Calculated properties

1. Ba₂CrNbO₆ in #225, +1.6% [111] uniaxial strain, lateral dimensions fixed: HSE06 (remark: not the ground state) highest spin magnetic moment among all atomic sites 2.813 μB
2. AgTlMnTe₂ in #22: HSE06 highest spin magnetic moment among all atomic sites 4.435 μB
3. C12H36Cl12O6S6Tc3 in P-1: DD-RSH-CAM highest spin magnetic moment among all atomic sites 2.725 μB
4. NiGeO₃ in #148, keeping the NiTiO₃ lattice: HSE06 highest spin magnetic moment among all atomic sites 1.747 μB
5. UBiTe in #129, under biaxial strain of +2% in the (001) plane: HISS highest spin magnetic moment among all atomic sites 2.790 μB
6. GdTe2 in P4/nmm, +2% uniaxial strain along [001]: N12-SX highest spin magnetic moment among all atomic sites 6.878 μB
7. C₁₆H₂₈CuN₂O₂ in #15, under biaxial strain of -2.25% in the (100) plane: Hartree-Fock highest spin magnetic moment among all atomic sites 0.930 μB
8. CrNiSi in Pnma, spins 90° spiral: r²SCAN highest spin magnetic moment among all atomic sites 2.924 μB